First-principles data

Pt₃Cu [P4/mmm, #123]
functional: r²SCAN
D(E) averaged from about 0.4 eV below to about 0.4 eV above E_F: 1.170 states/eV per atom

LaZnAl₂Ge [Fmm2, #42]
functional: r²SCAN
D(E) averaged from about 0.4 eV below to about 0.4 eV above E_F: 0.437 states/eV per atom
frequency of the highest optical mode at Γ in the computed cell: 299.1 cm⁻¹